DFT results

1. MnPd9Au2 in P4/mmm, platinum at the gold position (PtAu), 1-in-8 replacement: PBEsol electronic density of states near the Fermi level (within about 0.4 eV) 1.204 states/eV per atom, spin polarization ratio near the Fermi energy 6.35 %, net spin magnetisation per cell 20.8 Bohr magnetons, largest atomic spin magnetic moment 3.931 Bohr magnetons
2. NbCuAl in I4mm, neutral copper antisite on the niobium site (CuNb), 27-atom supercell: PBEsol electronic density of states near the Fermi level (within about 0.4 eV) 0.431 states/eV per atom
3. Cu2AgAl3 in P4/mmm: vdW-DF3-opt2 electronic density of states near the Fermi level (within about 0.4 eV) 0.310 states/eV per atom
4. La2AuZn4Al3 in P-4m2: HSEsol electronic density of states near the Fermi level (within about 0.4 eV) 0.397 states/eV per atom
5. Ru2Cu7Al3 in P3m1, neutral Al-on-Ru antisite (next to 4 Al, 9 Cu and 1 Ru), 36-atom cell: optB88-vdW electronic density of states near the Fermi level (within about 0.4 eV) 0.429 states/eV per atom
6. CoPtAl2 in P4/mmm: MS1 electronic density of states near the Fermi level (within about 0.4 eV) 0.309 states/eV per atom
7. Ta2W3 in P4/mmm: OFR2 electronic density of states near the Fermi level (within about 0.4 eV) 0.603 states/eV per atom
8. ScPd2Zn3 in P6/mmm, platinum at the palladium position (PtPd), dopant: Pt, 25%: HSEsol electronic density of states near the Fermi level (within about 0.4 eV) 0.438 states/eV per atom
9. MnAl in Pm-3m: r2SCAN+rVV10 electronic density of states near the Fermi level (within about 0.4 eV) 0.515 states/eV per atom, spin polarization ratio near the Fermi energy -36.75 %, largest atomic spin magnetic moment 3.339 Bohr magnetons; vs lab value: MnAl (τ, P4/mmm): ordered moment = 1.94 μB (for Mn)
10. Ag12InSn3 in P4/mmm, neutral Ag vacancy (site 2 of 5), 32-atom cell: PBEsol electronic density of states near the Fermi level (within about 0.4 eV) 0.337 states/eV per atom
11. ZrRhAl5 in P4/mmm: MS-PBEl electronic density of states near the Fermi level (within about 0.4 eV) 0.318 states/eV per atom
12. In4NP2As in Pmm2, sulfur at the phosphorus position (SP), 1-in-8 replacement: r2SCAN+SOC electronic density of states near the Fermi level (within about 0.4 eV) 0.102 states/eV per atom
13. LaPt3B in P4mm: optB86b-vdW electronic density of states near the Fermi level (within about 0.4 eV) 0.189 states/eV per atom
14. MnGa4 in R-3m, germanium at the manganese position (GeMn), 1-in-6 replacement: PBEsol electronic density of states near the Fermi level (within about 0.4 eV) 0.411 states/eV per atom, spin polarization ratio near the Fermi energy 5.51 %, net spin magnetisation per cell 1.193 Bohr magnetons, largest atomic spin magnetic moment 0.849 Bohr magnetons
15. Hf4C2SbTe in P-6m2, boron at the carbon position (BC), 1-in-8 replacement: HISS electronic density of states near the Fermi level (within about 0.4 eV) 0.271 states/eV per atom
16. Zr5Ir3 in P6_3/mcm, ruthenium at the iridium position (RuIr), 1-in-12 replacement: PBEsol electronic density of states near the Fermi level (within about 0.4 eV) 0.841 states/eV per atom
17. antiperovskite Fe3NiN, palladium at the nickel position (PdNi), 1-in-8 replacement: BLYP electronic density of states near the Fermi level (within about 0.4 eV) 1.169 states/eV per atom, spin polarization ratio near the Fermi energy -37.03 %, net spin magnetisation per cell 51.66 Bohr magnetons, largest atomic spin magnetic moment 2.039 Bohr magnetons
18. Nb2TiVO8 in Imm2, sulfur at the oxygen position (S_O) (site 1 of 4), 1-in-24 replacement: r2SCAN+rVV10 electronic density of states near the Fermi level (within about 0.4 eV) 0.283 states/eV per atom, spin polarization ratio near the Fermi energy 65.19 %, net spin magnetisation per cell 8.987 Bohr magnetons, largest atomic spin magnetic moment 1.922 Bohr magnetons
19. Mo2Re2S7Se in Pm, neutral molybdenum vacancy (VMo) (next to 5 S and 1 Se), 24-atom supercell: rVV10 electronic density of states near the Fermi level (within about 0.4 eV) 0.558 states/eV per atom
20. Magnéli phase Ti8O15, nitrogen at the oxygen position (NO) (site 14 of 15), 1-in-30 replacement: PBEsol electronic density of states near the Fermi level (within about 0.4 eV) 0.465 states/eV per atom, net spin magnetisation per cell 0.000 Bohr magnetons, largest atomic spin magnetic moment 0.000 Bohr magnetons
21. Mo2RhPt in Pmm2: PBEsol electronic density of states near the Fermi level (within about 0.4 eV) 0.630 states/eV per atom
22. bcc Mo, substitutional titanium (TiMo), 1-in-32 replacement: BEEF-vdW electronic density of states near the Fermi level (within about 0.4 eV) 0.651 states/eV per atom
23. Zn2Cr3O8 in C2/m, aluminum at the zinc position (AlZn), 1-in-4 replacement: PBEsol electronic density of states near the Fermi level (within about 0.4 eV) 0.464 states/eV per atom, spin polarization ratio near the Fermi energy 100 %, net spin magnetisation per cell 13 Bohr magnetons, largest atomic spin magnetic moment 1.934 Bohr magnetons
24. Ti9ZnIn2 in P4/mmm, neutral oxygen in an interstitial position (O_i), 24-atom supercell: r2SCAN electronic density of states near the Fermi level (within about 0.4 eV) 1.058 states/eV per atom